Computed values

## tetragonal Mn2TaAl (P4/mmm, tetragonal)
r2SCAN results
manganese 3d density of states at the Fermi energy per eV per manganese atom: 0.42
tantalum 5d density of states at the Fermi energy per eV per tantalum atom: 0.42
aluminum 3p density of states at the Fermi energy per eV per aluminum atom: 0.16

## monoclinic Ca4Ag5Au2 (P2/m, monoclinic)
r2SCAN results
calcium 3d density of states at the Fermi energy per eV per calcium atom: 0.33
silver 4d density of states at the Fermi energy per eV per silver atom: 0.030
gold 5d density of states at the Fermi energy per eV per gold atom: 0.049

## tetragonal HfZnGe (I4/mmm, tetragonal)
r2SCAN results
hafnium 5d density of states at the Fermi energy per eV per hafnium atom: 0.57
zinc 3d density of states at the Fermi energy per eV per zinc atom: 0.012
germanium 4s density of states at the Fermi energy per eV per germanium atom: 0.015
germanium 4p density of states at the Fermi energy per eV per germanium atom: 0.24

## orthorhombic Y6Fe2Zn (Immm, orthorhombic)
r2SCAN results
yttrium 4d density of states at the Fermi energy per eV per yttrium atom: 0.82
iron 3d density of states at the Fermi energy per eV per iron atom: 0.55
zinc 3d density of states at the Fermi energy per eV per zinc atom: 0.014

## tetragonal NbVRu (P4/nmm, tetragonal)
r2SCAN results
niobium 4d density of states at the Fermi energy per eV per niobium atom: 0.99
vanadium 3d density of states at the Fermi energy per eV per vanadium atom: 0.47
ruthenium 4d density of states at the Fermi energy per eV per ruthenium atom: 0.43

## rhombohedral EuRh3Ge7 (R-3c, rhombohedral)
r2SCAN results
europium 5d density of states at the Fermi energy per eV per europium atom: 0.14
europium 4f density of states at the Fermi energy per eV per europium atom: 2.26
rhodium 4d density of states at the Fermi energy per eV per rhodium atom: 0.20
germanium 4s density of states at the Fermi energy per eV per germanium atom: 0.030
germanium 4p density of states at the Fermi energy per eV per germanium atom: 0.16

## orthorhombic YMg10Ag2 (Fmmm, orthorhombic)
r2SCAN results
yttrium 4d density of states at the Fermi energy per eV per yttrium atom: 2.02
silver 4d density of states at the Fermi energy per eV per silver atom: 0.037

## Ni3Pt (Pnma)
r2SCAN results
nickel 3d density of states at the Fermi energy per eV per nickel atom: 0.72
platinum 5d density of states at the Fermi energy per eV per platinum atom: 0.41

## half-Heusler LiInGe (F-43m)
r2SCAN results
indium 5s density of states at the Fermi energy per eV per indium atom: 0.00
indium 5p density of states at the Fermi energy per eV per indium atom: 0.00
germanium 4s density of states at the Fermi energy per eV per germanium atom: 0.00
germanium 4p density of states at the Fermi energy per eV per germanium atom: 0.003

## monoclinic Rh4Pt3Sn (C2/m, monoclinic)
r2SCAN results
rhodium 4d density of states at the Fermi energy per eV per rhodium atom: 1.78
platinum 5d density of states at the Fermi energy per eV per platinum atom: 1.23
tin 5s density of states at the Fermi energy per eV per tin atom: 0.030
tin 5p density of states at the Fermi energy per eV per tin atom: 0.19

## orthorhombic Nd2Ni7P4 (Pmn2_1, orthorhombic)
r2SCAN results
neodymium 5d density of states at the Fermi energy per eV per neodymium atom: 0.54
nickel 3d density of states at the Fermi energy per eV per nickel atom: 0.66
phosphorus 3p density of states at the Fermi energy per eV per phosphorus atom: 0.32

## monoclinic Rh4Si5 (P2_1/m, monoclinic)
r2SCAN results
rhodium 4d density of states at the Fermi energy per eV per rhodium atom: 0.13
silicon 3p density of states at the Fermi energy per eV per silicon atom: 0.097

## cubic Mn3Ge (Pm-3n, cubic)
r2SCAN results
manganese 3d density of states at the Fermi energy per eV per manganese atom: 0.59
germanium 4s density of states at the Fermi energy per eV per germanium atom: 0.020
germanium 4p density of states at the Fermi energy per eV per germanium atom: 0.16

## tetragonal CrFeAl4 (P4/mmm, tetragonal)
r2SCAN results
chromium 3d density of states at the Fermi energy per eV per chromium atom: 0.20
iron 3d density of states at the Fermi energy per eV per iron atom: 0.059
aluminum 3p density of states at the Fermi energy per eV per aluminum atom: 0.058

## tetragonal Ca2IrPtN (P4/mmm, tetragonal)
r2SCAN results
calcium 3d density of states at the Fermi energy per eV per calcium atom: 0.10
iridium 5d density of states at the Fermi energy per eV per iridium atom: 0.52
platinum 5d density of states at the Fermi energy per eV per platinum atom: 0.24
nitrogen 2p density of states at the Fermi energy per eV per nitrogen atom: 0.20

## trigonal W2Mo6Cr (P-3m1, trigonal)
r2SCAN results
tungsten 5d density of states at the Fermi energy per eV per tungsten atom: 0.39
molybdenum 4d density of states at the Fermi energy per eV per molybdenum atom: 0.44
chromium 3d density of states at the Fermi energy per eV per chromium atom: 0.59

## orthorhombic HfTiB4 (Immm, orthorhombic)
r2SCAN results
hafnium 5d density of states at the Fermi energy per eV per hafnium atom: 0.15
titanium 3d density of states at the Fermi energy per eV per titanium atom: 0.34
boron 2p density of states at the Fermi energy per eV per boron atom: 0.030

## orthorhombic MgGa4 (Imma, orthorhombic)
r2SCAN results
gallium 4s density of states at the Fermi energy per eV per gallium atom: 0.10
gallium 4p density of states at the Fermi energy per eV per gallium atom: 0.32

## orthorhombic Mn5B6 (Cmmm, orthorhombic)
r2SCAN results
manganese 3d density of states at the Fermi energy per eV per manganese atom: 0.50
boron 2p density of states at the Fermi energy per eV per boron atom: 0.097

## rhombohedral Cs2CuNi3F12 (R-3m, rhombohedral)
r2SCAN+U results
copper 3d density of states at the Fermi energy per eV per copper atom: 0.004
nickel 3d density of states at the Fermi energy per eV per nickel atom: 0.072
fluorine 2p density of states at the Fermi energy per eV per fluorine atom: 0.021

## monoclinic CrTeSe4 (C2/m, monoclinic)
r2SCAN+rVV10 results
chromium 3d density of states at the Fermi energy per eV per chromium atom: 0.18
tellurium 5s density of states at the Fermi energy per eV per tellurium atom: 0.062
tellurium 5p density of states at the Fermi energy per eV per tellurium atom: 0.017
selenium 4p density of states at the Fermi energy per eV per selenium atom: 0.15

## La6ZnGa5 (Immm)
r2SCAN results
lanthanum 5d density of states at the Fermi energy per eV per lanthanum atom: 0.85
lanthanum 4f density of states at the Fermi energy per eV per lanthanum atom: 0.096
zinc 3d density of states at the Fermi energy per eV per zinc atom: 0.010
gallium 4s density of states at the Fermi energy per eV per gallium atom: 0.034
gallium 4p density of states at the Fermi energy per eV per gallium atom: 0.42

## tetragonal VIrPtZn (P4mm, tetragonal)
r2SCAN results
vanadium 3d density of states at the Fermi energy per eV per vanadium atom: 0.74
iridium 5d density of states at the Fermi energy per eV per iridium atom: 0.26
platinum 5d density of states at the Fermi energy per eV per platinum atom: 0.25
zinc 3d density of states at the Fermi energy per eV per zinc atom: 0.009

## orthorhombic ErWC2 (Pnma, orthorhombic)
r2SCAN results
erbium 5d density of states at the Fermi energy per eV per erbium atom: 0.27
tungsten 5d density of states at the Fermi energy per eV per tungsten atom: 0.48
carbon 2p density of states at the Fermi energy per eV per carbon atom: 0.16